Compound	Space group	Case	Theory	Remark	Result
(100)-oriented niobium diarsenide surface	C2/m	thickness t = 16.3 Å	DFT (LDA)	doubtful	workfunction 5.04 eV
MoRu5TaW	Cm	-	DFT (PBEsol)	-	average nearest-neighbor distance around Mo (CN = 12) 2.732 angstrom; average nearest-neighbor distance around Ta (CN = 12) 2.746 angstrom